formula & space group & theory & lowest optical phonon at the zone centre (negative if imaginary) [cm⁻¹] \\
\hline
Au6Ca2Sb & P-3m1 & GGA-PBEsol & 30.49 \\